First-principles data

1. trigonal In3AlSb4 in P3m1: GGA-PBEsol lattice constant a 4.537 Å, lattice constant c 14.94 Å